DFT results

Zr8TeSe2S [Cm, no. 8], (1,1) superlattice; DFT-r2SCAN; average distance from S to its 6 nearest neighbors 2.705 Å; average distance from Te to its 6 nearest neighbors 2.890 Å